lithium mercury carbide LiHgC<sub>12</sub> [P6/mmm, No. 191] by r2SCAN meta-GGA (remark: doubtful: it relaxed to a cell whose proportions differ from the given one's by over 8%) -> V/N 12.0 Å^3/atom
Al7P2As5 [R3m] by PET-OMAD-S (machine-learned potential) -> softest optical mode frequency at q = 0 (negative if unstable) 39.62 cm⁻¹